First-principles data

| compound | symmetry | case | theory | result |
|---|---|---|---|---|
| trigonal ordered GaTe0.5Se0.5 | P3m1 | +1.6% equibiaxial strain in (0001), other strain components zero | PBE+D3(BJ) | strain energy Es 3.732 meV/atom; avg. in-plane stress (+ = tension) 1.480 GPa |
| CdZnTe2 | Cm | -3% biaxial strain in the (001) plane | optB88-vdW | CBM effective mass 0.07 m₀ |